crystal, case, theory, remark, energy relative to AcBbA BaAcB stacking [meV per unit cell], spacing of the atomic planes bounding the van der Waals gap [Å]
bilayer of α-In2Se3-type In2S3 (fourfold side down) on α-In2Se3-type In2S3 (fourfold side up) in AcBbA AcCbA stacking, "sites labeled bottom to top, uppercase for anions and lowercase for cations", r2SCAN+rVV10, "not checked against measurements; a layer's own planes slip at some shifts, so it may keep its form only by symmetry", 90.32, 3.796